{"formula": "Ag2Zn2Sn", "sg": "P4/mbm", "case": "Li substituting for Zn, 1 in 12", "xc": "PBEsol", "density of states within about 0.4 eV of the Fermi level [states/eV per atom]": 0.285}
{"formula": "La6Rh11PtGa3As9", "sg": "C222", "xc": "BEEF-vdW", "density of states within about 0.4 eV of the Fermi level [states/eV per atom]": 0.685}
{"formula": "Co₂Zr₃Ge₄", "sg": "No. 12", "xc": "HSE06", "density of states within about 0.4 eV of the Fermi level [states/eV per atom]": 0.419}
{"formula": "YPt₆B₂", "sg": "No. 162", "case": "substitutional carbon impurity at the boron site, substitution level 1/6", "xc": "HSE06", "density of states within about 0.4 eV of the Fermi level [states/eV per atom]": 0.247}
{"formula": "Hf₃TaS₄Se₄", "sg": "No. 8", "xc": "TPSS", "density of states within about 0.4 eV of the Fermi level [states/eV per atom]": 0.277}
{"formula": "HfTa₃C₄", "sg": "No. 139", "case": "neutral tantalum vacancy (site 2 of 2), 32-site supercell", "xc": "MGGAC", "density of states within about 0.4 eV of the Fermi level [states/eV per atom]": 0.223}
{"formula": "W₉Sn₂Pt₁₆", "sg": "No. 5", "case": "far configuration", "xc": "r²SCAN", "density of states within about 0.4 eV of the Fermi level [states/eV per atom]": 0.583, "interaction energy of the pair (negative for attraction) [eV]": 0.192}
{"formula": "TaWMo₅", "sg": "No. 107", "case": "neutral molybdenum vacancy (site 5 of 5), 35-site supercell", "xc": "SG4", "density of states within about 0.4 eV of the Fermi level [states/eV per atom]": 0.590}
{"formula": "Hf₂MnFeIr₂Al₂", "sg": "No. 115", "case": "substitutional cobalt impurity at the iridium site (site 1 of 2), substitution level 1/8", "xc": "PBEsol", "density of states within about 0.4 eV of the Fermi level [states/eV per atom]": 0.690, "spin polarisation near the Fermi level [%]": -49.17, "net spin moment of the cell [μB]": 3.754, "largest spin moment on one atom [μB]": 0.976}
{"formula": "delafossite PdCoO2", "sg": "R-3m", "case": "Rh substituting for Pd, 1 in 7", "xc": "vdW-DF3-opt1", "density of states within about 0.4 eV of the Fermi level [states/eV per atom]": 0.429}
{"formula": "TaMo₃Se₆Te₂", "sg": "No. 187", "case": "substitutional indium impurity at the molybdenum site (site 2 of 2), dopant: In, 11.1%", "xc": "r²SCAN", "density of states within about 0.4 eV of the Fermi level [states/eV per atom]": 0.411}
{"formula": "La2PdAgSb4", "sg": "P-4m2", "case": "Au substituting for Pd, 1 in 4", "xc": "LAK", "density of states within about 0.4 eV of the Fermi level [states/eV per atom]": 0.455}
{"formula": "Mg4Ag3Ge", "sg": "R-3m", "case": "neutral Ge vacancy, 32-atom cell", "xc": "r²SCAN", "density of states within about 0.4 eV of the Fermi level [states/eV per atom]": 0.292}
{"formula": "W₂Mo₅C₇", "sg": "No. 187", "xc": "r²SCAN", "density of states within about 0.4 eV of the Fermi level [states/eV per atom]": 0.196}
{"formula": "Ba6NO3F2", "sg": "C2/m", "xc": "vdW-DF-C09", "density of states within about 0.4 eV of the Fermi level [states/eV per atom]": 0.190}
{"formula": "ordered BaMg₂In₁.₅Ga₀.₅", "sg": "No. 21", "xc": "r²SCAN+D3(BJ)-ATM", "density of states within about 0.4 eV of the Fermi level [states/eV per atom]": 0.587}
{"formula": "Ta2MoAlN2", "sg": "P4/nmm", "case": "neutral N vacancy (next to 1 Al and 5 Ta), 48-atom cell", "xc": "HSE06", "density of states within about 0.4 eV of the Fermi level [states/eV per atom]": 0.264}
{"formula": "AuCu₆Sn₅", "sg": "No. 187", "case": "neutral tin vacancy (site 3 of 3), 36-site supercell", "xc": "r²SCAN", "density of states within about 0.4 eV of the Fermi level [states/eV per atom]": 0.357}
{"formula": "Sn2Ge5C", "sg": "Pm", "case": "neutral Sn vacancy (next to 3 Ge and 1 Sn), 32-atom cell", "xc": "PBEsol", "density of states within about 0.4 eV of the Fermi level [states/eV per atom]": 0.266}
{"formula": "Nb₁₄MoRh", "sg": "No. 123", "xc": "r²SCAN", "density of states within about 0.4 eV of the Fermi level [states/eV per atom]": 1.019}
{"formula": "Ir2Si", "sg": "Pnma", "case": "Mn substituting for Si, 1 in 8", "xc": "r²SCAN+rVV10", "density of states within about 0.4 eV of the Fermi level [states/eV per atom]": 0.476, "spin polarisation near the Fermi level [%]": 12.02, "net spin moment of the cell [μB]": 3.607, "largest spin moment on one atom [μB]": 3.426}
{"formula": "Nb₂MoSe₂Te₄", "sg": "No. 156", "xc": "r²SCAN+rVV10", "density of states within about 0.4 eV of the Fermi level [states/eV per atom]": 0.584}
{"formula": "NbGe2", "sg": "P6422", "case": "neutral Ge vacancy, 27-atom cell", "xc": "r²SCAN+D3(BJ)-ATM", "density of states within about 0.4 eV of the Fermi level [states/eV per atom]": 0.357}
{"formula": "ZrCu₂Sn", "sg": "No. 194", "case": "substitutional tantalum impurity at the zirconium site, substitution level 1/8", "xc": "PBEsol", "density of states within about 0.4 eV of the Fermi level [states/eV per atom]": 0.392}